## LaPdAuIn in R3m, No. 160, Cd_Au, 1 in 8
MACE-MPA-0 (machine-learned potential) results
energy of substitution: 0.63 eV

## TiNbCSn in P-6m2, No. 187, Ga_Sn (next to 6 Nb and 6 Sn), 1 in 8
TPSS results
remark: doubtful: it includes the strain energy of another functional's geometry
energy of substitution: -0.53 eV

## ScZn2Ga2 in I4/mmm, Al substituting for Ga, 1 in 10
r²SCAN results
energy of substitution: 0.32 eV

## MnFe9CoPt in P4mm, Ag substituting for Fe (site 2 of 6), 1 in 18
r²SCAN results
energy of substitution: 1.56 eV

## Sr2Rh2GeSi in P4mm, K substituting for Sr (next to 4 Rh and 4 Si), 1 in 8
r²SCAN results
energy of substitution: 1.24 eV

## Mg3HfAu4 in P4/mmm, Ag substituting for Mg (site 1 of 2), 1 in 12
GGA-PBEsol results
energy of substitution: 1.00 eV

## Hf2WAl3 in R-3m, Si substituting for Al, 1 in 12
GGA-PBEsol results
energy of substitution: -0.38 eV

## Cs3KS2 in P-4m2, No. 115, O_S, 1 in 8
HSE results
energy of substitution: 0.84 eV